Computed values

Sr3CdIrO6 (space group #167), 193Ir Mössbauer spectrum by r2SCAN meta-GGA → quadrupole splitting (Ir) -4.23 mm/s, field gradient Vzz (Ir) -27.3 ×10²¹ V/m², field gradient's asymmetry (Ir) 0.16
Mo7Mn (space group R-3m) by r2SCAN + spin-orbit coupling → magnetic anisotropy constant -0.59 MJ/m³, magnetic anisotropy energy -0.45 meV per magnetic atom
CoRhIr (space group #156) by r2SCAN + spin-orbit coupling → orbital moments (spins along c, Rh) 0.023 μB, orbital moments (spins along c, Ir) 0.023 μB, orbital moments (spins along a, Co) 0.074 μB, orbital moments (spins along a, Rh) 0.023 μB, orbital moments (spins along a, Ir) 0.037 μB
amorphous Si3N4, Ru on Si's site by HSE06 hybrid DFT (remark: this method missed its lab check in oxides; a learned potential made the glass) → standard deviation over sites of the vertical level above valence band (charge -2 to -1) 0.38 eV
K2Sm2IrO7 (space group #167) by r2SCAN meta-GGA → field gradient Vzz (Ir) 7.46 ×10²¹ V/m², field gradient's asymmetry (Ir) 0.03
SrAgAsO4 (space group #63), Gd-on-Ag substitution, in equilibrium with the phases into which the crystal would decompose by r2SCAN with HSE06 band edges → formation energy with Fermi level at valence band top (charge +2) -0.79 eV
TiV5Mn6 (space group #65) by r2SCAN + spin-orbit coupling → orbital moments (spins along c, Ti) -0.018 μB, orbital moments (spins along b, Ti) -0.017 μB
NbRhIrZn (space group #119) by r2SCAN meta-GGA → field gradient Vzz (Ir) 7.51 ×10²¹ V/m², field gradient's asymmetry (Ir) 0.00, quadrupole coupling size (Ir) 148 MHz, highest NQR line (Ir) 74.0 MHz
BaMg5Si3 (space group #63), holes by r2SCAN + spin-orbit coupling (remark: The undoped crystal's own electrons and holes change the coefficient by 10 μV/K or more up to 10¹⁹ per cm³ at 300 K, up to 10²⁰ at 600 K and up to 10²⁰ at 900 K, and the second set's often at heavier doping and lower temperature too. Those values, of which some even have their sign reversed, hang on the overlap, and on giving electrons and holes the same relaxation time. r2SCAN can close a real gap. HSE06 gives these bands a gap of 0.07 eV) → Seebeck coefficient at 900 K (doping 1e+18 per cm³) -8 μV/K, Seebeck coefficient at 900 K (doping 1e+19 per cm³) -1 μV/K
CrNi2 (space group I4/mmm) by r2SCAN + spin-orbit coupling → magnetic anisotropy constant 0.41 MJ/m³, magnetic anisotropy energy 0.086 meV per magnetic atom
Ba3MoN4 (space group #61), neutral missing Mo atom, Mo-rich by r2SCAN meta-GGA → unrelaxed formation energy 13.67 eV
cotunnite HfO2 (space group Pnma), V on Hf's site by r2SCAN with HSE06 band edges → zero phonon line (electron capture at charge 0) 2.64 eV, relaxation energy (electron capture at charge 0) 0.81 eV, mean phonon energy (electron capture at charge 0) 69 meV, lower bound on the Huang Rhys factor (electron capture at charge 0) 11.8, classical barrier to nonradiative capture (electron capture at charge 0) 1.03 eV, emission peak if radiative (electron capture at charge 0) 1.83 eV